When ScCoPdAl(110) (space group F-43m, No. 216) (4.3 Å thick film) is calculated with DFT (PBEsol), the vacuum work function is 3.76 eV.

We ran vdW-DF3-opt2 on ordered Ba0.5Sr0.5Ga2Te4 (space group C222, No. 21) and found that its heat of formation is -0.75 eV/atom.

We ran rVV10 on Mo_{Ga} (site 2 of 2) in gamma-GaSe (substitution level 1/14) (remark: doubtful) and found that its substitutional energy is 3.09 eV.

When V_{Sc}^{×} in YScCu (space group I4mm, No. 107) (27-atom simulation cell) is calculated with DFT (PBEsol), the density of states within about 0.4 eV of the Fermi energy is 1.173 states/eV per atom.

When Ge substituting for O (6-fold site) in T′-La2CuO4 (space group I4/mmm) (1 in 20) is calculated with r2SCAN meta-GGA, the c is 12.46 Å, the mean dopant–neighbour distance over the 2 closest atoms is 1.852 Å and the volume change per atom is 6.299 %.

When the (110) surface of YScPd2 (space group P4/mmm) (9.5 Å film) is calculated with r2SCAN meta-GGA (remark: doubtful), the density of states within about 0.2 eV of the Fermi energy is 0.632 states/eV per atom.

We ran rVV10 on a sheet of YSI (space group Pmmn) (1 layer) and found that its heat of formation is -2.02 eV/atom.

When Pd_{Cu} in Cu2CdGeS3Te (space group Cm, No. 8) (substitution level 1/8) is calculated with DFT-LDA, the calculated gap between the highest occupied and lowest unoccupied levels is 0.000 eV.